Simulation summary

* PdSrF₆ [Fm3̄m], (001) in-plane biaxial strain of +2%: PBEsol strain energy 6.134 meV/atom, avg. in-plane stress (+ = tension) 2.322 GPa
* InAl3PAs3 [Pmm2], -2% uniaxial strain along [010]: GFN1-xTB (tight binding) strain energy 1.759 meV/atom, uniaxial tensile stress (negative in compression) -1.284 GPa
* strontium hexafluorogermanate (SrGeF₆) [R3̄m]: HSE06 computed band gap Eg 8.33 eV
* Mn3PdC [Pm-3m]: rSCAN (remark: not the ground state) mean atomic volume 13.0 Å^3/atom
* ordered Ga₀.₂₅Al₀.₇₅Sb [Cm]: PBEsol (remark: without LO-TO splitting) top zone-centre optical mode 328 cm^-1
* Zn₄Cd₂SeTe₅ [P3m1]: r²SCAN unit-cell parameter a 4.366 angstrom, cell length c 21.58 angstrom, calculated density 5.608 g/cm³, nearest-neighbor distance averaged over all atoms 2.643 angstrom
* Cu₃BaO₄ [Cmmm], uniaxial strain ε = +1.5% along [001]: r²SCAN magnetic moment per atom 0.12 μ_B/atom
* In₂Cu₃Zr₂ [R3̄m]: PBEsol mean atomic volume 18.0 Å^3/atom
* ZnBe₂ [Fd3̄m]: LDA formation energy 0.05 eV/atom
* Ti2TaAl3 [Pmmm]: MACE-MPA-0 (machine-learned potential) G_Hill 68.90 GPa, VRH Young's modulus 178.6 GPa, Poisson's ratio from the Hill-averaged bulk and shear moduli 0.296, polycrystalline longitudinal sound velocity 6.256 km/s, vt (polycrystal) 3.366 km/s, θD^el 441.5 K
* ordered Mg₀.₅Zn₀.₅O [I4₁/amd]: r²SCAN (remark: without LO-TO splitting) top zone-centre optical mode 511 cm^-1
* Co₃YB₂ [P6/mmm]: HSE12s DOS within ~0.2 eV of EF 0.270 states/eV per atom
* Rb₂SBr₄I₂ [C2/m]: r²SCAN formation energy -0.98 eV/atom
* Sn₂Rh₄VNb [Cmmm]: PBEsol (remark: not the ground state) K0 215 GPa
* BiAg₃Te₄ [I4/mmm]: r²SCAN (remark: without LO-TO splitting) top zone-centre optical mode 123 cm^-1
* V₂CdMgO₇ [C2]: LDA ω_max(Γ) of the simulation cell 913.9 cm^-1
* L21 InPd₂Gd, (001) in-plane biaxial strain of +1%: HSE06 lowest optical-branch frequency at the BZ center (negative for an imaginary mode) 58.64 cm^-1
* RhIrLa [Imma]: PBEsol DOS within ~0.2 eV of EF 0.546 states/eV per atom, G_Hill 59.89 GPa, VRH Young's modulus 161.2 GPa, Drude plasma energy ħω_p averaged over directions 2.979 eV, ⟨ρλ⟩ (orientational average) 22.91 10⁻¹⁶ Ω m², Poisson's ratio from the Hill-averaged bulk and shear moduli 0.346
* Sn₂Ca₂SiP [P4mm]: LDA (remark: doubtful: it includes the strain energy of another functional's geometry) formation energy -0.48 eV/atom
* 1T-niobium ditelluride: PBEsol+DMFT largest local d moment surviving at long times in the paramagnet 0.220 Bohr magnetons, largest unscreened (instantaneous) d-shell local moment 1.786 Bohr magnetons, mass enhancement m*/m 1.168
* MgTl [Pm-3m], on the lattice of LiTl: LDA (VWN) computed band gap Eg 0.00 eV
* PbRhRuO₆ [P312], pressure: 8 GPa: r²SCAN DOS within ~0.2 eV of EF 0.363 states/eV per atom, near-EF spin polarization -42.95 %, largest local magnetic moment (spin contribution) 1.513 Bohr magnetons
* LuCaNaH₆ [P6̄], (0001) in-plane biaxial strain of -1.5%: r²SCAN mean atomic volume 10.5 Å^3/atom
* MnSF [P3m1]: PBEsol+DMFT (remark: not the ground state) computed band gap Eg 0.00 eV